DFT results

Within DFT-HSE06, a (010) thin film of PtIr2 (about 12 Å thick, with rhodium in place of the outermost iridium) is found to have an electron work function of 5.46 eV.

The (0001) surface of MoGe2 (P6222) (13.5 Å film) was studied in DFT-r2SCAN, where its electron work function equals 4.29 eV.

RhLaBN (001) (P4/nmm) (14.9-Å-thick slab) was studied in MS0, where its electron work function equals 1.72 eV.

Within DFT-r2SCAN, AlV2N (11-20) (R-3m) (5.7-Å-thick slab) is found to have an electron work function of 3.81 eV.